{"compound": "tetragonal Ti3Pt2Ga", "space_group": "P4/mmm", "system": "neutral V(Ga) defect, cell size N_atoms = 24", "method": "TASK", "density of states within about 0.4 eV of the Fermi level [states/eV per atom]": 0.888}
{"compound": "orthorhombic Hf2Ti4SiGeO16", "space_group": "Immm", "method": "SevenNet-0 (machine-learned potential)", "bulk modulus [GPa]": 203}
{"compound": "hexagonal Mg3Y3CuGe2", "space_group": "P-62m", "method": "PET-MAD-S 1.6 (machine-learned potential)", "volume [Å³/atom]": 21.6}
{"compound": "Sc2TaNbGe2", "system": "(001) film, about 15 Å thick, with Ti for the outermost Sc", "method": "r2SCAN meta-GGA", "net magnetic moment [μB/atom]": 0.34}
{"compound": "TiSiO4", "space_group": "P-421m", "system": "neutral O interstitial, 48-atom cell, from the pure elements", "method": "DFT-LDA", "remark": "doubtful: it includes the strain energy of another functional's geometry", "formation energy [eV]": 1.52}
{"compound": "tetragonal Nb2Rh9Zn", "space_group": "P4/mmm", "method": "DFT (PBEsol)", "elastic constant C33 [GPa]": 374.6, "elastic constant C44 [GPa]": 168.5, "Poisson's ratio (Hill average)": 0.282}
{"compound": "triclinic Zr8ZnN4", "space_group": "P-1", "system": "neutral Zn(i) defect, 26-atom host supercell, chemical potentials taken from the elemental phases", "method": "r2SCAN meta-GGA", "formation energy [eV]": 1.23}
{"compound": "hexagonal CaCuSb(11-20) slab", "space_group": "P6_3/mmc", "system": "4.4 Å thick film", "method": "PBEsol+D3", "remark": "doubtful: it includes the strain energy of another functional's geometry", "surface energy [J/m2]": 1.15}
{"compound": "tetragonal Ag4Sn", "space_group": "I4/m", "method": "SOGGA", "volume [Å³/atom]": 17.5}
{"compound": "orthorhombic MnPt3O6", "space_group": "Cmmm", "system": "neutral V(Pt) defect (6-fold site), cell size N_atoms = 30", "method": "DFT-LDA", "remark": "not the ground state; doubtful: the moment doesn't fit the electron count, so bands are partly filled on this k-mesh", "net spin moment of the cell [μB]": 11.14, "largest spin moment on one atom [μB]": 3.835}
{"compound": "Ca2Pd4AgSb3", "space_group": "P-4m2", "method": "HSE06 hybrid DFT", "remark": "doubtful: it includes the strain energy of another functional's geometry", "formation energy [eV/atom]": -0.80}
{"compound": "L10 iron platinum", "system": "Zn(Fe) defect, doped with 6.25% zinc", "method": "r2SCAN meta-GGA", "lattice constant a [Å]": 2.741, "lattice constant c [Å]": 3.712, "mean distance from the doped site to its 12 nearest neighbours [Å]": 2.718, "change in volume per atom [%]": 0.218}
{"compound": "monoclinic Cu2HgSnSeTe3", "space_group": "Cm", "system": "Br(Se) defect, substitution level 1/4", "method": "DFT (PBEsol)", "substitution energy [eV]": 0.18}
{"compound": "monoclinic Ti10VSb5", "space_group": "C2", "system": "neutral Vac(Sb) defect (next to 10 Ti), cell size N_atoms = 32", "method": "DFT-LDA", "density of states within about 0.4 eV of the Fermi level [states/eV per atom]": 1.131}
{"compound": "orthorhombic Ga4AlAsSb4", "space_group": "Imm2", "method": "HSE06 hybrid DFT", "calculated widest gap near the Fermi level [eV]": 0.906, "calculated gap between filled and empty levels [eV]": 0.906}
{"compound": "orthorhombic IrNi3Ge2", "space_group": "Pmc2_1", "system": "neutral V(Ni) defect (4-fold site), cell size N_atoms = 24", "method": "HSE06 hybrid DFT", "density of states within about 0.4 eV of the Fermi level [states/eV per atom]": 0.256}
{"compound": "Zr3Co3Zn2Hg", "space_group": "Amm2", "method": "WC", "remark": "doubtful: it includes the strain energy of another functional's geometry", "energy of mixing from ZrCoZn and ZrCoHg in the P-62m structure [meV/atom]": -10.35}
{"compound": "tetragonal Mn2Fe2Ni3", "space_group": "I4mm", "system": "Cu(Ni) defect (next to 4 Mn and 8 Ni), doped with 16.7% copper", "method": "DFT (PBEsol)", "remark": "doubtful", "lattice constant a [Å]": 2.444, "lattice constant c [Å]": 24.69, "mean distance from the doped site to its 12 nearest neighbours [Å]": 2.481, "change in volume per atom [%]": 1.133}
{"compound": "LaCoIrGe2", "space_group": "I-4m2", "system": "(100) surface, 8.2 Å film", "method": "r2SCAN meta-GGA", "surface energy [J/m2]": 1.43}
{"compound": "tetragonal Ag2CuSnTe4(100) slab", "space_group": "I-42m", "system": "9.2 Å thick film", "method": "DFT (PBEsol)", "mean distance to the nearest neighbour [Å]": 2.630, "distance between the film's outermost nuclei [Å]": 9.210, "shortest distance between two atoms [Å]": 2.564}
{"compound": "K4AuBr2Cl", "space_group": "P2/m", "method": "HSE06 hybrid DFT", "calculated band gap [eV]": 3.85}
{"compound": "triclinic Pb2CdS2Se", "space_group": "P1", "method": "DFT (PBEsol)", "remark": "doubtful: it relaxed to a cell whose proportions differ from the given one's by over 8%", "hole mass (harmonic mean over directions) [m_e]": 0.331, "shear modulus (Hill average) [GPa]": 19.94, "Young's modulus (Hill average) [GPa]": 51.32, "Poisson's ratio (Hill average)": 0.287, "longitudinal speed of sound in a polycrystal [km/s]": 3.037}
{"compound": "hexagonal LaHBr2", "space_group": "P6_3/mmc", "method": "rev-vdW-DF2", "formation energy [eV/atom]": -1.83}
{"compound": "cubic MgNi3B", "space_group": "Pm-3m", "system": "neutral V(B) defect, 35-atom host supercell, chemical potentials taken from the elemental phases", "method": "HSE06 hybrid DFT", "remark": "doubtful: it includes the strain energy of another functional's geometry", "formation energy [eV]": 0.01}